Calculations on trigonal Ba3 Ir2 O9 in P-3m1 with r2SCAN, with HSE06's ε∞ yield a highest phonon frequency at Γ with the non-analytical term correction of 765 cm^-1.
Calculations on M-type gadolinium tantalate in C2/c with r2SCAN, with HSE06's ε∞ yield a highest phonon frequency at Γ with the non-analytical term correction of 827 cm^-1.
With r2SCAN+U, with PBEsol+U's ε∞, we obtain for cubic Cu6 Dy1 Na1 O8 in Pm-3 a highest phonon frequency at Γ with the non-analytical term correction of 577 cm^-1.